Computed values

| compound | space group | theory | hole conductivity effective mass (directional harmonic mean) [m_e] |
|---|---|---|---|
| ScInCrWO$_8$ | P3m1, no. 156 | vdW-DF-cx | 2.395 |